DFT results

The reaction BuPO3H2 → O2P(OH)Bu* + H* (by O-H scission; BuPO3H2 = butylphosphonic acid) on hydroxylated monoclinic ZrO2(-111), with 4.5 bridging OH per nm² (1.33 nm² cell) was studied in optB88-vdW//r2SCAN+rVV10 (remark: not checked against measurements; the product is barely a minimum), where its energy change of reaction from isolated reactants to adsorbed products equals -2.44 eV.